First-principles data

[transition-state theory on optB88-vdW//r²SCAN+rVV10] hydroxylated w-ZnO(0001) with 5.6 bridging OH nm⁻², reaction O-H* + Ru(EtCp)2 → O-Ru(EtCp)* + EtCpH (Ru(EtCp)2 = bis(ethylcyclopentadienyl)ruthenium) at a full inhibitor layer of butanethiol (bound by BuSH + OH* → C4H9S* + H2O; 5.5 per nm²), less one molecule per cell,, 1.44 nm² surface unit cell, gas-phase pressure of 10 Pa (remark: not checked against measurements; from a constrained structure, not a true saddle; the final products' energy is unknown; the polar slab has an unscreened field; with estimated vibrations): log10 of the net rate per site in s⁻¹ at 150 °C, ignoring competing reactions = -47.2, log10 of the net rate per site in s⁻¹ at 250 °C, ignoring competing reactions = -38.5, log10 of the net rate per site in s⁻¹ at 350 °C, ignoring competing reactions = -32.5
[transition-state theory on r²SCAN+rVV10] clean Cu(111), reaction RuO4 → RuO3* + O* at a full inhibitor layer of 1-octanethiol (bound by OctSH → C8H17S* + ½ H2; 6.1 per nm²), 1.48 nm² surface unit cell, gas-phase pressure of 10 Pa (remark: not checked against measurements; from a constrained structure, not a true saddle; the top may be a constrained point on the way into the layer; with estimated vibrations): log10 of the net rate per site in s⁻¹ at 150 °C, ignoring competing reactions = -15.8, log10 of the net rate per site in s⁻¹ at 250 °C, ignoring competing reactions = -12.6, log10 of the net rate per site in s⁻¹ at 350 °C, ignoring competing reactions = -10.5
[transition-state theory on optB88-vdW//r²SCAN+rVV10] clean Ru(0001), reaction [C8H17O3P]H* + HfCp(NMe2)3 → [C8H17O3P]Hf(C5H5)(NMe2)2* + HNMe2 (HfCp(NMe2)3 = (cyclopentadienyl)tris(dimethylamido)hafnium) at a full inhibitor layer of octylphosphonic acid (bound by OctPO3H2 → PC8H18O3* + ½ H2; 5.7 per nm²), less one molecule per cell,, 1.57 nm² surface unit cell, gas-phase pressure of 10 Pa (remark: not checked against measurements; from a constrained structure, not a true saddle; the final products' energy is unknown; the reference layer relaxed to a lower form; with estimated vibrations): log10 of the net rate per site in s⁻¹ at 150 °C, ignoring competing reactions = -79.1, log10 of the net rate per site in s⁻¹ at 250 °C, ignoring competing reactions = -65.3, log10 of the net rate per site in s⁻¹ at 350 °C, ignoring competing reactions = -55.9
[transition-state theory on optB88-vdW//r²SCAN+rVV10] NiAl(110) (clean surface), reaction Hf(MeCp)2Me(OMe) → Hf(MeCp)2(OMe)* + Me* (Hf(MeCp)2Me(OMe) = methoxo(methyl)bis(methylcyclopentadienyl)hafnium), 0.92 nm² surface unit cell, gas-phase pressure of 10 Pa (remark: r2SCAN+rVV10 missed its lab check on sticking probabilities; the product can fall back, so it assumes a further step that takes 1 s; with estimated vibrations): log10 of the net rate per site in s⁻¹ at 150 °C, ignoring competing reactions = -5.4, log10 of the net rate per site in s⁻¹ at 250 °C, ignoring competing reactions = -7.6, log10 of the net rate per site in s⁻¹ at 350 °C, ignoring competing reactions = -9.1, log10 of the net rate per site in s⁻¹ at 450 °C, ignoring competing reactions = -10.1
[transition-state theory on optB88-vdW//r²SCAN+rVV10] 4H-SiC(0001), with one OH on each top Si atom, reaction O-H* + Ru(PhEt)(Et-chd) → O-Ru(Et-chd)(PhEt·H)* (Ru(PhEt)(Et-chd) = (1-ethyl-1,4-cyclohexadiene)(ethylbenzene)ruthenium), 0.98 nm² cell, gas at 10 Pa (remark: r2SCAN+rVV10 missed its lab check on sticking probabilities; a lower path may exist; crowded by its periodic images; on the hexagonally stacked one of this polytype's two terraces; the product can fall back, so it assumes a further step that takes 1 s; with estimated vibrations): log10 of the net rate per site in s⁻¹ at 150 °C, ignoring competing reactions = -21.0, log10 of the net rate per site in s⁻¹ at 250 °C, ignoring competing reactions = -19.9, log10 of the net rate per site in s⁻¹ at 350 °C, ignoring competing reactions = -19.1, log10 of the net rate per site in s⁻¹ at 450 °C, ignoring competing reactions = -18.6
[transition-state theory on r²SCAN+rVV10] bare TiN(100), reaction Cu(dmap)2 → Cu(dmap)* + dmap* (Cu(dmap)2 = bis(1-dimethylamino-2-propoxo)copper) at a full inhibitor layer of aniline (bound by aniline → C6H6N* + ½ H2; 4.5 per nm²), 1.78 nm² cell, gas at 10 Pa (remark: not checked against measurements; a surface atom is drawn up, over an unknown barrier; from a constrained structure, not a true saddle; its electronic state is in doubt; the final products' energy is unknown; with estimated vibrations): log10 of the net rate per site in s⁻¹ at 150 °C, ignoring competing reactions = -50.0, log10 of the net rate per site in s⁻¹ at 250 °C, ignoring competing reactions = -41.0, log10 of the net rate per site in s⁻¹ at 350 °C, ignoring competing reactions = -34.9
[transition-state theory on HSE06-D3(BJ)//r²SCAN+rVV10] amorphous HfO2 with 6.7 OH per nm², reaction Hf(NO3)4 → Hf(NO3)3* + NO3* at a full inhibitor layer of acetic acid (bound by AcOH + OH* → C2H3O2* + H2O; 6.7 per nm²), 1.19 nm² cell, gas at 10 Pa (remark: not checked against measurements; a higher saddle may lie on the way; a surface atom is drawn up, over an unknown barrier; no saddle was found; one patch of a glass that a learned potential made; the product can fall back, so it assumes a further step that takes 1 s; the products lie above the transition state; with estimated vibrations): log10 of the net rate per site in s⁻¹ at 150 °C, ignoring competing reactions = -28.8, log10 of the net rate per site in s⁻¹ at 250 °C, ignoring competing reactions = -24.4, log10 of the net rate per site in s⁻¹ at 350 °C, ignoring competing reactions = -23.0
[transition-state theory on rev-vdW-DF2//r²SCAN+rVV10] Si(100)-(2×1):H with one H per dimer atom, reaction Si-H* + Mo(NtBu)2(NMe2)2 → Si-Mo(NtBu)2(NMe2)* + HNMe2 (Mo(NtBu)2(NMe2)2 = bis(tert-butylimido)bis(dimethylamido)molybdenum), 2.36 nm² surface unit cell, gas-phase pressure of 10 Pa (remark: this method missed its lab check on sticking probabilities; a higher saddle may lie on the way): log10 of the net rate per site in s⁻¹ at 150 °C, ignoring competing reactions = -1.7, log10 of the net rate per site in s⁻¹ at 250 °C, ignoring competing reactions = -1.8, log10 of the net rate per site in s⁻¹ at 350 °C, ignoring competing reactions = -1.9, log10 of the net rate per site in s⁻¹ at 450 °C, ignoring competing reactions = -1.9
[transition-state theory on ωB97M-V//r²SCAN+rVV10] a-Si3N4 slab terminated by NH2 (4.3 nm⁻²) and NH (4.3 nm⁻²), reaction C8H18O3P* + H2 → OctPO3H2 + H* at a full inhibitor layer of octylphosphonic acid (bound by OctPO3H2 + NH2* → PC8H18O3* + NH3; 4.3 per nm²), 1.16 nm² surface unit cell, gas-phase pressure of 10 Pa (remark: r2SCAN+rVV10 missed its lab check on layers' densities and losses; its edge-sharing tetrahedra may be unusually reactive; one patch of a glass that a learned potential made; the slab has a lower form): log10 of the net rate per site in s⁻¹ at 150 °C, ignoring competing reactions = -30.6, log10 of the net rate per site in s⁻¹ at 250 °C, ignoring competing reactions = -23.8, log10 of the net rate per site in s⁻¹ at 350 °C, ignoring competing reactions = -19.5, log10 of the net rate per site in s⁻¹ at 450 °C, ignoring competing reactions = -16.3
[transition-state theory on r²SCAN+rVV10] clean Mo(110), reaction Ta(NtBu)(NMe2)3 → Ta(NtBu)(NMe2)2* + NMe2* (Ta(NtBu)(NMe2)3 = (tert-butylimido)tris(dimethylamido)tantalum) at a full inhibitor layer of butanethiol (bound by BuSH → C4H9S* + ½ H2; 5.9 per nm²), less one molecule per cell,, 1.54 nm² surface unit cell, gas-phase pressure of 10 Pa (remark: not checked against measurements; from a constrained structure, not a true saddle; its electronic state is in doubt; the final products' energy is unknown; the inhibitors move aside, over an unknown barrier; with estimated vibrations): log10 of the net rate per site in s⁻¹ at 150 °C, ignoring competing reactions = -70.6, log10 of the net rate per site in s⁻¹ at 250 °C, ignoring competing reactions = -58.3, log10 of the net rate per site in s⁻¹ at 350 °C, ignoring competing reactions = -49.9
[transition-state theory on optB88-vdW//r²SCAN+rVV10] amorphous SiO2 with 4.1 OH/nm², reaction O-H* + SiH2I2 → O-SiHI2* + H2 at a full inhibitor layer of (dimethylamino)trimethylsilane (bound by SiMe3(NMe2) + H* → SiC3H9* + C2H7N; 2.8 per nm²), 1.45 nm² surface unit cell, gas-phase pressure of 10 Pa (remark: not checked against measurements; one patch of a glass that a learned potential made; the slab has a lower form; with estimated vibrations): log10 of the net rate per site in s⁻¹ at 250 °C, ignoring competing reactions = -18.1, log10 of the net rate per site in s⁻¹ at 400 °C, ignoring competing reactions = -14.3, log10 of the net rate per site in s⁻¹ at 550 °C, ignoring competing reactions = -11.9
[transition-state theory on ωB97M-V//r²SCAN+rVV10] Si0.5Ge0.5(100)-(2×1), with one Cl on each dimer atom, reaction Cl* + Si3H8 → SiH3* + SiH2(SiH3)Cl, 1.22 nm² cell, gas at 10 Pa (remark: r2SCAN+rVV10 missed its lab check on sticking probabilities; a lower path may exist; one random arrangement of the alloy; with estimated vibrations): log10 of the net rate per site in s⁻¹ at 150 °C, ignoring competing reactions = -21.2, log10 of the net rate per site in s⁻¹ at 250 °C, ignoring competing reactions = -17.4, log10 of the net rate per site in s⁻¹ at 350 °C, ignoring competing reactions = -14.8, log10 of the net rate per site in s⁻¹ at 450 °C, ignoring competing reactions = -12.9
[transition-state theory on r²SCAN+rVV10] wz-CoO(0001) with 5.7 bridging OH nm⁻², as a model of the native oxide on cobalt, reaction HfCp2Me2 → Hf(C5H5)2Me* + Me* (HfCp2Me2 = bis(cyclopentadienyl)dimethylhafnium), 1.40 nm² surface unit cell, gas-phase pressure of 10 Pa (remark: this method missed its lab check on sticking probabilities; a lower path may exist; the product can fall back, so it assumes a further step that takes 1 s): log10 of the net rate per site in s⁻¹ at 150 °C, ignoring competing reactions = 0.7, log10 of the net rate per site in s⁻¹ at 250 °C, ignoring competing reactions = -0.3, log10 of the net rate per site in s⁻¹ at 350 °C, ignoring competing reactions = -2.3, log10 of the net rate per site in s⁻¹ at 450 °C, ignoring competing reactions = -4.0
[transition-state theory on r²SCAN+rVV10] clean Co(0001), reaction [C4H7O]* + Ru(tmm)(CO)3 → [C4H7O]Ru(tmm)(CO)2* + CO (Ru(tmm)(CO)3 = tricarbonyl(trimethylenemethane)ruthenium) at a full inhibitor layer of butanal (bound by butanal → C4H7O* + ½ H2; 6.1 per nm²), less one molecule per cell,, 1.47 nm² surface unit cell, gas-phase pressure of 10 Pa (remark: not checked against measurements; a structure isn't fully relaxed; from a constrained structure, not a true saddle; the final products' energy is unknown; the reference layer relaxed to a lower form; with estimated vibrations): log10 of the net rate per site in s⁻¹ at 150 °C, ignoring competing reactions = -49.1, log10 of the net rate per site in s⁻¹ at 250 °C, ignoring competing reactions = -39.9, log10 of the net rate per site in s⁻¹ at 350 °C, ignoring competing reactions = -33.7
[transition-state theory on r²SCAN+rVV10] amorphous MoO3 with an OH density of 4.1 nm⁻², as a model of native Mo oxide, reaction O-H* + Ru(cymene)(chd) → O-Ru(chd)(cymene·H)* (Ru(cymene)(chd) = (1,3-cyclohexadiene)(p-cymene)ruthenium), 1.46 nm² surface unit cell, gas-phase pressure of 10 Pa (remark: this method missed its lab check on sticking probabilities; a lower path may exist; a spin crossing wasn't calculated; a structure isn't fully relaxed; its electronic state is in doubt; one patch of a glass that a learned potential made; the product can fall back, so it assumes a further step that takes 1 s; with estimated vibrations): log10 of the net rate per site in s⁻¹ at 150 °C, ignoring competing reactions = -12.5, log10 of the net rate per site in s⁻¹ at 250 °C, ignoring competing reactions = -10.2, log10 of the net rate per site in s⁻¹ at 350 °C, ignoring competing reactions = -9.1, log10 of the net rate per site in s⁻¹ at 450 °C, ignoring competing reactions = -9.7
[transition-state theory on optB88-vdW//r²SCAN+rVV10] hydroxylated hexagonal La2O3(0001) (10.0 OH/nm²), reaction Ru(EtCp)2 → Ru(EtCp)* + EtCp* (Ru(EtCp)2 = bis(ethylcyclopentadienyl)ruthenium), 1.20 nm² surface unit cell, gas-phase pressure of 10 Pa (remark: r2SCAN+rVV10 missed its lab check on sticking probabilities; crowded by its periodic images; the product can fall back, so it assumes a further step that takes 1 s; the saddle covers only part of the step; the slab has a lower form; the surface has many forms, and lower ones may exist; with estimated vibrations): log10 of the net rate per site in s⁻¹ at 150 °C, ignoring competing reactions = -26.2, log10 of the net rate per site in s⁻¹ at 250 °C, ignoring competing reactions = -24.0, log10 of the net rate per site in s⁻¹ at 350 °C, ignoring competing reactions = -22.4, log10 of the net rate per site in s⁻¹ at 450 °C, ignoring competing reactions = -21.4
[transition-state theory on optB88-vdW//r²SCAN+rVV10] non-crystalline RuO2 skin on Ru(0001) carrying 3.8 OH groups per nm² (native oxide of ruthenium, modelled), reaction O-H* + Hf(NMe2)4 → O-Hf(NMe2)3* + HNMe2 (Hf(NMe2)4 = tetrakis(dimethylamido)hafnium) at a full inhibitor layer of acetylacetone (enol) (bound by Hacac + OH* → C5H7O2* + H2O; 2.5 per nm²), 1.57 nm² surface unit cell, gas-phase pressure of 10 Pa (remark: not checked against measurements; an upper limit; assumes that the by-product leaves freely; its electronic state is in doubt; one patch of a glass that a learned potential made; the final products' energy is unknown; with estimated vibrations): log10 of the net rate per site in s⁻¹ at 150 °C, ignoring competing reactions = 4.1, log10 of the net rate per site in s⁻¹ at 250 °C, ignoring competing reactions = 4.1, log10 of the net rate per site in s⁻¹ at 350 °C, ignoring competing reactions = 3.8
[transition-state theory on rev-vdW-DF2//r²SCAN+rVV10] AlN(0001), with NH2 on three in four of the top Al atoms and NH3 on the rest, carrying the product of Mo(PhEt)2 → Mo(PhEt)* + PhEt, reaction Mo(PhEt)* + H2 → MoH(PhEt·H)*, 1.00 nm² surface unit cell, gas-phase pressure of 10 Pa (remark: not checked against measurements; a higher saddle may lie on the way; a lower path may exist; its electronic state is in doubt; the adsorbed and transition states count from slightly different forms of the surface; the path runs on past a lower product; the polar slab has an unscreened field; the precursor's own reaction is doubtful; the product can fall back, so it assumes a further step that takes 1 s; the reference surface relaxed to a lower form; with estimated vibrations): log10 of the net rate per site in s⁻¹ at 150 °C, ignoring competing reactions = -18.7, log10 of the net rate per site in s⁻¹ at 250 °C, ignoring competing reactions = -17.1, log10 of the net rate per site in s⁻¹ at 350 °C, ignoring competing reactions = -16.0, log10 of the net rate per site in s⁻¹ at 450 °C, ignoring competing reactions = -15.2
[transition-state theory on r²SCAN+rVV10] clean W(110), reaction Si(OH)(OtBu)3 → Si(OtBu)3* + OH* (Si(OH)(OtBu)3 = tris(tert-butoxy)(hydroxy)silane) at a full inhibitor layer of aniline (bound by aniline → C6H6N* + ½ H2; 2.7 per nm²), 1.48 nm² surface unit cell, gas-phase pressure of 10 Pa (remark: not checked against measurements; from a constrained structure, not a true saddle; the product can fall back, so it assumes a further step that takes 1 s; with estimated vibrations): log10 of the net rate per site in s⁻¹ at 150 °C, ignoring competing reactions = -11.1, log10 of the net rate per site in s⁻¹ at 250 °C, ignoring competing reactions = -10.6, log10 of the net rate per site in s⁻¹ at 350 °C, ignoring competing reactions = -11.5